Calculated properties

SCAN run on beryllium zinc lead arsenide BeZnPb2As4 [I-42m] finished: density of states within about 0.2 eV of the Fermi level = 0.057 states/eV per atom
GGA-PBEsol run on RaMgPH [P3m1] finished: bulk modulus = 43 GPa
r²SCAN run on Ti2Ir3Ru3 [P-3m1] finished: formation energy = -0.48 eV per atom
r²SCAN+D3(BJ)-ATM run on ordered Ba0.25Sr0.75PtTe [C2/m], +1% uniaxial strain along [010], other dimensions held finished: energy relative to the unstrained cell = 1.138 meV/atom, uniaxial stress, positive in tension = 1.375 GPa